First-principles data

According to DFT-r2SCAN, monoclinic WNi<sub>5</sub>Rh<sub>2</sub> [C2/m, No. 12] has a magnitude of m<sub>s</sub>(Rh) with SOC of 0.33 Bohr magnetons. At the DFT-r2SCAN level, Ba2CmSbO6 [R-3] shows a Cm spin moment magnitude (with SOC) of 6.14 Bohr magnetons. According to DFT-r2SCAN, hexagonal Mg<sub>2</sub>Co<sub>3</sub>Sn [P6<sub>3</sub>/mmc, No. 194] has a magnitude of m<sub>s</sub>(Co) with SOC of 1.70 Bohr magnetons and a net μ<sub>spin</sub> (SOC) of 4.53 μB per formula unit. At the DFT-r2SCAN level, tetragonal Ag<sub>2</sub>MnSnS<sub>4</sub> [I-4, No. 82] shows a magnitude of m<sub>s</sub>(Mn) with SOC of 4.17 Bohr magnetons. At the r2SCAN+rVV10 level, monoclinic MnSb<sub>2</sub>S<sub>4</sub> shows a magnitude of m<sub>s</sub>(Mn) with SOC of 4.28 Bohr magnetons. At the DFT-r2SCAN level, orthorhombic Co<sub>2</sub>SbAs [Pmmn, No. 59] shows a magnitude of m<sub>s</sub>(Co) with SOC of 0.62 Bohr magnetons. According to r2SCAN+rVV10, Tl2MnGeSe4 [I-42m] has a magnitude of m<sub>s</sub>(Mn) with SOC of 4.30 Bohr magnetons. According to r2SCAN+rVV10, monoclinic BiNiIn<sub>2</sub>S<sub>6</sub> [P2<sub>1</sub>/m, No. 11] has a magnitude of m<sub>s</sub>(Ni) with SOC of 0.55 Bohr magnetons. At the r2SCAN+U level, trigonal Ni<sub>4</sub>Ta<sub>2</sub>O<sub>9</sub> [P-3c1, No. 165] shows a magnitude of m<sub>s</sub>(Ni) with SOC of 1.69 Bohr magnetons. At the r2SCAN+rVV10 level, NaTlTcBr6 [P-31c] shows a magnitude of m<sub>s</sub>(Tc) with SOC of 2.18 Bohr magnetons. At the r2SCAN+rVV10 level, orthorhombic Ta<sub>2</sub>NbMoS<sub>8</sub> [Pmm2, No. 25] shows a magnitude of m<sub>s</sub>(Nb) with SOC of 0.45 Bohr magnetons. According to DFT-r2SCAN, tetragonal Li<sub>2</sub>CaPaF<sub>8</sub> [I-4, No. 82] has a magnitude of m<sub>s</sub>(Pa) with SOC of 0.75 Bohr magnetons and a net μ<sub>spin</sub> (SOC) of 0.93 μB per formula unit. At the r2SCAN+U level, tetragonal CdMoSbO<sub>6</sub> [P4<sub>2</sub>nm, No. 102] shows a magnitude of m<sub>s</sub>(Mo) with SOC of 0.54 Bohr magnetons. According to DFT-r2SCAN, monoclinic Co<sub>2</sub>NiPt<sub>8</sub> [C2/m, No. 12] has a magnitude of m<sub>s</sub>(Co) with SOC of 2.24 Bohr magnetons, a magnitude of m<sub>s</sub>(Ni) with SOC of 0.98 Bohr magnetons, a magnitude of m<sub>s</sub>(Pt) with SOC of 0.29 Bohr magnetons and a net μ<sub>spin</sub> (SOC) of 7.39 μB per formula unit. According to r2SCAN+rVV10, monoclinic NaTlPu<sub>2</sub>Cl<sub>8</sub> [P2/m, No. 10] has a magnitude of m<sub>s</sub>(Pu) with SOC of 4.51 Bohr magnetons. At the DFT-r2SCAN level, rhombohedral Zr<sub>3</sub>Co<sub>8</sub>Ir [R3m, No. 160] shows a magnitude of m<sub>s</sub>(Ir) with SOC of 0.47 Bohr magnetons and a net μ<sub>spin</sub> (SOC) of 10.89 μB per formula unit.